* cubic Na₂S (110) on a rock-salt NaI (110) substrate: r2SCAN+rVV10 work of separation 0.643 J/m^2, shortest distance across the interface 2.66 Å, potential step due to the interface dipole -0.0415 eV
* SrGeO₃/SrTiO₃ heterojunction on a (001) CaTiO₃ substrate: a dielectric-dependent hybrid + spin-orbit coupling (remark: this method failed a lab check: barrier for electrons) CBO (SrTiO₃ − SrGeO₃) 1.26 eV